We ran HSE06 on μ-phase Ni7Ta6(10-11) (film 4.1 angstroms in thickness) and found that its WF is 4.13 eV.

When a (0001) slab of TiZn3 (~8 Å thick, outermost Zn replaced by Cd) is calculated with HSE06 (remark: doubtful), the WF is 4.08 eV.

When Cl substituting for S (3-fold site) in a sheet of ZrS3 (8.33% Cl) is calculated with HSEsol (remark: doubtful), the WF is 5.93 eV.

When a (110) film of CoPt2Cu (about 8 Å thick, with Ir for the outermost Co) is calculated with LDA, the WF is 5.67 eV.